First-principles data

crystal; space group; method; ΔHf [eV per atom]
LiAuRe2O8 (lithium gold rhenium oxide); I-4; GGA-PBEsol; -1.40